First-principles data

* triclinic C17H13F3O5S (P-1, #2), external pressure of 2 GPa: r2SCAN+D3(BJ) hole mass (harmonic mean over directions) 1.654 m_e
* Cs2HfBr5I (I4mm), +1% biaxial strain in the (110) plane: PBEsol hole mass (harmonic mean over directions) 0.843 m_e, energy relative to the unstrained cell 0.297 meV/atom, mean in-plane stress, positive in tension 0.160 GPa
* orthorhombic Br3Cl4Cs4Ge2I (Amm2, #38): rSCAN hole mass (harmonic mean over directions) 0.289 m_e, median energy of the optical transitions 6.245 eV
* monoclinic Al2As4BIn (Cm, #8): r2SCAN (remark: doubtful: the gap is so narrow that the bands may be inverted) hole mass (harmonic mean over directions) 0.218 m_e
* monoclinic CsRb3Sn2Zn2 (Pm, #6): PBEsol (remark: doubtful) hole mass (harmonic mean over directions) 1.337 m_e
* monoclinic HgMgSe3TeZn2 (Cm, #8), (001) in-plane biaxial strain of +3%: PBEsol hole mass (harmonic mean over directions) 0.205 m_e, energy relative to the unstrained cell 7.275 meV/atom, mean in-plane stress, positive in tension 1.481 GPa
* rhombohedral Be2Cd3Te5 (R3m, #160): r2SCAN hole mass (harmonic mean over directions) 0.297 m_e
* Cu4Zn2SiGeS8 (Amm2): LDA hole mass (harmonic mean over directions) 0.376 m_e
* C16H6S6 (C2/c), at 2 GPa: r2SCAN+D3(BJ) hole mass (harmonic mean over directions) 1.018 m_e
* monoclinic AlAsLaP (Cm, #8): r2SCAN hole mass (harmonic mean over directions) 0.638 m_e, median energy of the optical transitions 3.612 eV
* rhombohedral lithium gallate (R-3m, #166): r2SCAN (remark: doubtful) hole mass (harmonic mean over directions) 1.407 m_e
* rhombohedral In3O6Sc (R-3, #148), +1.8% shear deformation between [11-20] and [0001]: r2SCAN (remark: doubtful) hole mass (harmonic mean over directions) 2.100 m_e
* tetragonal O3SZn4 (I-42m, #121): PBEsol hole mass (harmonic mean over directions) 0.350 m_e
* cubic Cs6NbTaTe8 (P-43m, #215): PBEsol hole mass (harmonic mean over directions) 1.031 m_e, elastic constant C11 25.52 GPa, elastic constant C12 3.35 GPa, elastic constant C44 -3.63 GPa, median energy of the optical transitions 4.031 eV
* monoclinic BeMgS6Zn4 (Cm, #8), +2% [100] uniaxial strain: r2SCAN hole mass (harmonic mean over directions) 0.618 m_e, energy relative to the unstrained cell 2.188 meV/atom, uniaxial stress, positive in tension 1.904 GPa
* pentaerythritol (C5H12O4), external pressure of 4 GPa: r2SCAN+D3(BJ) hole mass (harmonic mean over directions) 2.120 m_e